amorphous InGaZnO4 with a low mass density of 5.24 g cm⁻³, O atom (bonded to 2 In and 1 Ga; 2.83 Å from the defect) at an O vacancy holding one H (charge -1; as H on metal; the missing O was bonded to 2 In and 2 Zn; nearest metals Zn at 2.1 Å, In at 2.2 Å, In at 2.3 Å, Zn at 2.3 Å and Ga at 3.4 Å); HSE06 on r²SCAN geometries (remark: such values missed their lab check; a learned potential made the glass; it may ionize in a larger cell; metals trap two of the electrons, and in HSE06 such forms are almost never as stable as charge +1); ¹⁷O QCC (C_Q): 5.46 MHz